DFT results

beta-Si3N4 (0001) surface, 6.0 NH2/nm² + 6.0 NH/nm², reaction N-ZrCl3* + NH3 + NH3 → N-ZrCl2(NH2)* + NH3·HCl (co-reactant's ligand exchange; following N-H* + ZrCl4 → N-ZrCl3* + HCl; the grafted Zr is bonded to one N and three NH2 of the surface), 1.50 nm² supercell; ωB97M-V//r²SCAN+rVV10 (remark: not checked against measurements); co-adsorption energy of both molecules before reaction (negative if bound): -0.91 eV; reaction energy (from the separated reactants to the adsorbed products, before desorption): -0.25 eV